DFT results

crystal & case & theory & remark & result \\
\hline
the gas-phase reaction Fe(dmap)2 → Fe(dmap) + dmap & dmap: 1-dimethylamino-2-propoxo & PBE0-D3(BJ) & not checked against measurements; the functionals disagree widely; a ground state's spin is unsure & bond dissociation enthalpy at 298 K 434.1 kJ/mol; reaction entropy change at 298 K, 1 bar 216 J/(mol K) \\
β-Ga$_2$O$_3$ & O-site N complexed with Ga-site Sn, charge 0, on the O site with 4 Ga at 1.87 to 2.07 Å and the Ga site with 6 O at 1.94 to 2.07 Å, atom: Ga with 5 O at 1.93 to 2.24 Å and 1 N at 1.96 Å, 2.0 Å from the defect & PBEsol ΔSCF on r²SCAN geometries & such values missed their lab check, which had only other elements & gallium 2p core-electron binding energy minus its value at the same site in the defect-free lattice -0.27 eV; Ga 2p core-level shift with respect to the site-averaged pristine bulk value -0.33 eV \\
OH adsorbed on bare In0.5Ga0.5As(110) & coverage 0.69 per nm², intact & HSE06-D3//r²SCAN+rVV10 & the same calculation in r2SCAN+rVV10 missed its lab check; the alloy is an ordered stand-in & E$_{ad}$ (negative values indicate attraction to the surface) -2.49 eV \\
amorphous SiO$_2$ with a surface OH concentration of 4.1 × 10¹⁴ cm⁻² & etch step (*O)3SiF + HCOOH(g) → (*O)2SiF(OCHO) + *OH (HCOOH breaking the Si-O back bond), cleavage of the 1.63 Å bond of the Si initially coordinated by F at 1.59 Å and O at 1.60, 1.61 and 1.63 Å, cell area 1.45 nm² & transition-state theory on HSE06-D3(BJ)//r²SCAN+rVV10 with a CCSD(T) cluster correction & r2SCAN+rVV10 missed its lab check on barriers; one patch of a glass that a learned potential made; one site of one small amorphous model; the reference surface relaxed to a lower form; the surface is metastable, as it has a lower form & decadic logarithm of the barrier-crossing frequency per vacant site in s⁻¹ from the gas at 1 Torr and 250 °C -5.2; decadic logarithm of the barrier-crossing frequency per vacant site in s⁻¹ from the gas at 1 Torr and 600 °C -2.9; log10 of the rate constant in s⁻¹ for reaction from the adsorbed state at 25 °C -10.2; log10 of the rate constant in s⁻¹ for reaction from the adsorbed state at 250 °C -0.9; log10 of the rate constant in s⁻¹ for reaction from the adsorbed state at 600 °C 4.1 \\
amorphous In-Ga oxide (In:Ga = 1:2) & Ga atom (bonded to 5 O; 3.85 Å from the defect) at an O vacancy holding one H (charge +1; as H on metal; the missing O was bonded to 1 In and 2 Ga; nearest metals Ga at 1.9 Å, Ga at 2.0 Å, In at 2.3 Å, In at 3.3 Å and Ga at 3.5 Å) & HSE06 on r²SCAN geometries & such values missed their lab check; a learned potential made the glass & ⁷¹Ga quadrupolar coupling constant C_Q 12.4 MHz \\
amorphous In-Ga oxide (In:Ga = 3:1) & In atom (bonded to 6 O; 3.21 Å from the defect) at interstitial H (charge -1; as H on metal; nearest metals In at 1.9 Å, In at 2.0 Å, In at 3.2 Å, In at 3.4 Å and In at 3.5 Å) & r2SCAN meta-GGA & not checked against measurements; a learned potential made the glass; usually not the lowest form at this charge; without the cell's charged background, about 0.2 eV higher per unit of positive charge; with the core hole its sign may differ & initial-state In 1s core-level binding energy shift relative to the In average in the defect-free film 0.15 eV; defect-induced initial-state shift in the In 1s binding energy of the same atom -0.01 eV \\
amorphous Si4O5N2 & reaction Si-O + HF → Si-F + H-O of one molecule with one Si-O bond, at one 1.65 Å bond picked for a low product, with the attacked Si bonded to 2 O and 2 N, and the leaving O to 2 Si at an angle of 91° to the bond & r²SCAN+rVV10 & barely checked against measurements; a learned potential made the glass; probably about 0.2 eV too low, to judge by coupled cluster on molecules; the attacked bond doesn't fully break & E$_{TS}$ (vs. free gas + empty glass) 0.30 eV; barrier height from the molecule's lowest-energy configuration adjacent to the bond 0.46 eV \\
single gas-phase pair of neutral O and K atoms & lowest electronic state located, positive if the negative end points away from K & scalar-relativistic r²SCAN & - & μ at 1.4 Å separation 3.18 D; μ at 1.5 Å separation 4.06 D; μ at 1.6 Å separation 4.81 D; μ at 1.8 Å separation 6.09 D \\
clean Cu(100) & ordered monolayer of the thiol C8H18S (R-SH → RS* + ½ H2, R = octyl), areal density 5.26 nm⁻², 2-molecule supercell & optB88-vdW on rev-vdW-DF2 geometries & not checked against measurements; without the metal adatoms that real thiolates bind & SAM formation energy per molecule vs the unfunctionalized surface and gas-phase precursor (negative if exothermic) -2.21 eV \\
amorphous In-Ga-Zn-O (In:Ga:Zn = 4:1:1) & In atom (bonded to 5 O; 3.70 Å from the defect) at interstitial H (charge -1; as a hydroxyl; nearest metals Ga at 2.5 Å, Zn at 2.7 Å, In at 2.7 Å, Zn at 3.1 Å and In at 3.2 Å) & r2SCAN meta-GGA & not checked against measurements; a learned potential made the glass; it may ionize in a larger cell; metals trap two of the electrons, and in HSE06 such forms are almost never as stable as charge +1; without the cell's charged background, about 0.2 eV higher per unit of positive charge; with the core hole its sign may differ & initial-state In 1s core-level binding energy shift relative to the In average in the defect-free film 0.03 eV; defect-induced initial-state shift in the In 1s binding energy of the same atom 0.06 eV \\
an isolated pair of neutral Cs and Lu atoms & lowest electronic state found, spin-unrestricted & scalar-relativistic MP2 & unlike r2SCAN's & net number of unpaired spins at a separation of 1.4 Å 2; net number of unpaired spins at a separation of 1.5 Å 2; net number of unpaired spins at a separation of 1.6 Å 2 \\
single gas-phase pair of neutral Cu and Pb atoms & state: lowest found, energy reference: free atoms & scalar-relativistic LDA & not checked against measurements & E$_{int}$ at R = 0.8 Å 504.5 eV; E$_{int}$ at R = 0.9 Å 311.1 eV \\
the aqueous conversion of [ZnI(H2O)5]⁺ (octahedral, singlet) to [ZnI(H2O)4]⁺ (trigonal bipyramidal, singlet) & balanced by liquid water & r²SCAN-D4/SMD//B3LYP-D4 with no outer waters & not checked against measurements & standard Gibbs energy change (ΔG°, 25 °C) -0.2 kJ/mol \\
fcc Ir Σ5 (210)[001] symmetric tilt grain boundary with O segregant & interstitial site, solute coverage 6.05 atoms/nm² & r2SCAN meta-GGA & the solute changed the boundary's structure & nearest-neighbor O-Ir distance (shortest) 1.96 angstrom; Bader partial charge on the O solute -0.89 e; Δδ$_n$ (normal expansion, relative to clean GB) 0.36 angstrom \\
bare (10-10)-oriented GaN surface & ordered monolayer of the thiol C12H26S (R-SH → RS* + H*, R = dodecyl, H* on a surface anion), areal density 2.43 nm⁻², 2-molecule supercell & rev-vdW-DF2 & this kind of calculation missed its lab check; such tilts were far too large & average tilt of the tails away from the perpendicular to the surface 63.5 ° \\
baddeleyite (ZrO$_2$) & Zr-site Mg complexed with H at an interstitial site, charge -1, atom: O with 3 Zr at 2.10 to 2.24 Å and 1 Mg at 2.14 Å, 2.1 Å from the defect & r2SCAN meta-GGA & - & ground-state partial charge on oxygen from Bader analysis -1.39 e; Bader charge difference Δq of O (defective minus pristine crystal) -0.03 e \\